{"formula": "orthorhombic In1 N5 Si3", "sg": "Imm2, no. 44", "xc": "r2SCAN", "density [g/cm³]": 4.20, "E_hull (compound itself excluded from the hull) [meV/atom]": 170, "atomisation energy per atom [eV atom⁻¹]": 5.33}
{"formula": "trigonal Cu1 Mg1 Pd1", "sg": "P3, no. 143", "xc": "r2SCAN", "enthalpy of formation [eV atom⁻¹]": -0.45}
{"formula": "SrIr5Ge3", "sg": "P63/m", "xc": "r2SCAN", "density [g/cm³]": 14.25, "E_hull (compound itself excluded from the hull) [meV/atom]": 41, "atomisation energy per atom [eV atom⁻¹]": 5.88, "D(E_F) [per eV per atom]": 0.47}
{"formula": "In13P11S3", "sg": "P3", "case": "(10-10) surface", "xc": "r²SCAN+rVV10", "surface energy [J/m^2]": 0.74}